Task: estimate the PBE+D3(BJ) result for the S_Se defect (site 3 of 4) in ordered In0.25Ga0.75Se (space group P3m1, No. 156) (1-in-16 replacement).
Answer: substitution energy E_sub -0.3 eV

Task: estimate the PET-OMAD-S (machine-learned potential) result for the Si_Ge defect in BC8 Ge (1-in-32 replacement).
Answer: substitution energy E_sub 0.2 eV